First-principles data

We ran PBEsol on r²SCAN geometries on tantalum diffusion by exchange with a vacancy in cubic Ni₃Si (space group Pm3̄m, cubic) (on the Ni sublattice, in a pair with one Ni vacancy) (remark: not checked against measurements) and found that its solute-vacancy binding energy (positive if they attract) is 0.31 eV.
When lanthanum diffusion by exchange with a vacancy in hexagonal TaB₂ (space group P6/mmm, hexagonal) (on the Ta sublattice, in a pair with one Ta vacancy) is calculated with optB86b-vdW on r²SCAN geometries (remark: not checked against measurements), the solute-vacancy binding energy (positive if they attract) is -0.01 eV.
We ran RPBE on r²SCAN geometries on gold diffusion by exchange with a vacancy in cubic IrAl (space group Pm3̄m, cubic) (on the Al sublattice, in a pair with one Al vacancy) (remark: not checked against measurements; may not be converged with the cell's size) and found that its solute-vacancy binding energy (positive if they attract) is -0.21 eV.
We ran RPBE on r²SCAN geometries on hafnium diffusion by exchange with a vacancy in cubic RuAl (space group Pm3̄m, cubic) (on the Al sublattice, in a pair with one Al vacancy) (remark: not checked against measurements; a structure wasn't relaxed in its final electronic state; the vacancy wasn't relaxed in its final electronic state; in the lowest pair an atom of Ru has filled the Al vacancy and left its own site empty) and found that its solute-vacancy binding energy (positive if they attract) is 0.06 eV.
When V migration by the vacancy mechanism in TiAl3 (space group I4/mmm) (starting from V on Al's site and a vacancy of Al, whose lowest pair has V moved to Ti's site) is calculated with RPBE on r²SCAN geometries (remark: not checked against measurements; a lower, disordered structure isn't counted; the host rearranges differently round the pair and the lone vacancy), the solute-vacancy binding energy (positive if they attract) is 0.24 eV.
When silicon diffusion by exchange with a vacancy in tetragonal NbAl₃ (space group I4/mmm, tetragonal) (on the Al sublattice, in a pair with one Al vacancy) is calculated with optB86b-vdW on r²SCAN geometries (remark: not checked against measurements), the solute-vacancy binding energy (positive if they attract) is 0.30 eV.
We ran RPBE on r²SCAN geometries on hafnium diffusion by exchange with a vacancy in cubic NbC (space group Fm3̄m, cubic) (on the Nb sublattice, in a pair with one Nb vacancy) (remark: not checked against measurements; the ideal crystal is unstable in this method) and found that its solute-vacancy binding energy (positive if they attract) is -0.03 eV.
We ran RPBE on r²SCAN geometries on zirconium diffusion by exchange with a vacancy in hexagonal VN (space group P6̄m2, hexagonal) (substituting for V, as a complex with a vacant V site) (remark: not checked against measurements; a structure wasn't relaxed in its final electronic state) and found that its solute-vacancy binding energy (positive if they attract) is 0.93 eV.
We ran r²SCAN on Bi migration by the vacancy mechanism in MoC (space group P-6m2) (on Mo's site, paired with a vacancy of Mo) (remark: not checked against measurements; the host rearranges differently round the pair and the lone vacancy) and found that its solute-vacancy binding energy (positive if they attract) is 1.40 eV.
When Ru migration by the vacancy mechanism in IrSi (space group Pnma) (on Ir's site, paired with a vacancy of Ir, axes b < a < c) is calculated with PBEsol on r²SCAN geometries (remark: not checked against measurements), the solute-vacancy binding energy (positive if they attract) is 0.04 eV.
When silicon diffusion by exchange with a vacancy in cubic RhAl (space group Pm3̄m, cubic) (on the Al sublattice, in a pair with one Al vacancy) is calculated with RPBE on r²SCAN geometries (remark: not checked against measurements), the solute-vacancy binding energy (positive if they attract) is 0.28 eV.
When potassium diffusion by exchange with a vacancy in cubic NiAl (space group Pm3̄m, cubic) (on the Ni sublattice, in a pair with one Ni vacancy) is calculated with r²SCAN (remark: not checked against measurements; may not be converged with the cell's size), the solute-vacancy binding energy (positive if they attract) is 0.26 eV.
We ran RPBE on r²SCAN geometries on hafnium diffusion by exchange with a vacancy in hexagonal MoP (space group P6̄m2, hexagonal) (on the Mo sublattice, in a pair with one Mo vacancy) (remark: not checked against measurements; a structure wasn't relaxed in its final electronic state) and found that its solute-vacancy binding energy (positive if they attract) is 0.04 eV.
When nickel diffusion by exchange with a vacancy in hexagonal NbN (space group P6̄m2, hexagonal) (on the Nb sublattice, in a pair with one Nb vacancy) is calculated with RPBE on r²SCAN geometries (remark: not checked against measurements), the solute-vacancy binding energy (positive if they attract) is 0.48 eV.
We ran r²SCAN on Co migration by the vacancy mechanism in HfC (space group Fm-3m) (on Hf's site, paired with a vacancy of Hf) (remark: not checked against measurements) and found that its solute-vacancy binding energy (positive if they attract) is 1.60 eV.
We ran PBEsol on r²SCAN geometries on rhenium diffusion by exchange with a vacancy in hexagonal HfB₂ (space group P6/mmm, hexagonal) (on the Hf sublattice, in a pair with one Hf vacancy) (remark: not checked against measurements; may not be converged with the cell's size) and found that its solute-vacancy binding energy (positive if they attract) is 0.82 eV.